Computed values

HSE12 run on AlB2N3 (I-4m2, #119), ε_biax = +0.75% in the (110) plane finished: calculated direct gap Eg,dir = 5.428 eV